First-principles data

Within DFT (r2SCAN), Be2Al2Si2P5N (P1) (-3.6% uniaxial strain along [100], other dimensions held) is found to have a lowest zone-centre optic mode frequency (negative when imaginary) of 129.1 cm-1.
Within hybrid DFT (HSE06), γ'-molybdenum monocarbide (P63/mmc) (pressure: 12 GPa) is found to have a volume of 9.9 Å3/atom.
Within DFT (PBEsol), HfAgIn (P63/mmc) (using the HfPdIn cell parameters) is found to have a ρλ product along [001] of 4.939 10⁻¹⁶ Ω m².
Within hybrid DFT (HSE06), Hf6N2O (P-31m) (pressure: 2.5 GPa) is found to have an electronic density of states near the Fermi level (within about 0.2 eV) of 0.499 states/eV per atom.